Simulation summary

SiMe2Cl2 adsorbed on bare Si(100), with buckled dimers (p(2×2)) (coverage 0.85 per nm², reacted: split into SiC2H6Cl (on Si) and Cl (on Si), 1 Si-Cl bond opened) was studied in r²SCAN+rVV10 (remark: this method missed its lab check; other products may be lower), where its ΔE_ads, reactive, from the gas phase (exothermic < 0) equals -2.42 eV.
ClF3-adsorbed α-cristobalite SiO2 (101) surface, 4.9 single silanol groups/nm² (coverage 0.61 per nm², reacted: split into OHF2Cl (with OH from the surface, unbound) and F (on Si), 1 Cl-F bond opened) was studied in rev-vdW-DF2//r²SCAN+rVV10 (remark: the same calculation in r2SCAN+rVV10 missed its lab check; other products may be lower), where its ΔE_ads, reactive, from the gas phase (exothermic < 0) equals -1.00 eV.